DFT results

Task: estimate the PBEsol ΔSCF on HSE06 geometries result for a Si atom (bonded to 1 H at 1.48 Å, 2 O at 1.64 to 1.65 Å and 1 Si at 2.31 Å; bonded to the added H; 0.2 Å into the Si0.75Ge0.25 from the interface) at interstitial H (charge 0; spin moment 1 μB; 0.6 Å into the amorphous SiO2 from the interface) in a stack of SiO<sub>2</sub>/Si<sub>0.75</sub>Ge<sub>0.25</sub>(001) strained to Si (remark: atoms' shifts narrowly missed their lab check; one small model of the interface; the alloy is an ordered stand-in; includes a wider rearrangement of the stack; the frozen core made Si's shifts 12% too large in test molecules).
Answer: Si 2p ΔBE, initial-state part (with defect minus without, same atom) -0.18 eV and final-state component of the Si 2p CLS vs. the same atom in the defect-free cell -0.07 eV

Q: What does PBEsol ΔSCF on HSE06 geometries give for a Si atom (bonded to 1 H at 1.47 Å, 1 N at 1.71 Å and 2 Si at 2.33 to 2.35 Å; bonded to the added H; 1.2 Å into the Si from the interface) at interstitial H (charge 0; spin moment 1 μB; at the interface) in a stack of Si<sub>4</sub>O<sub>5</sub>N<sub>2</sub> layer on the (001) surface of silicon (remark: atoms' shifts narrowly missed their lab check; one small model of the interface; atoms move off their sites; the frozen core made Si's shifts 12% too large in test molecules)?
A: The Si 2p ΔBE, initial-state part (with defect minus without, same atom) is -0.90 eV and the final-state component of the Si 2p CLS vs. the same atom in the defect-free cell is -0.01 eV.